DFT results

[r2SCAN meta-GGA] GaMgAs in C2, (001) facet, slab thickness = 7.5 Å: surface energy per unit area = 0.3 J/m2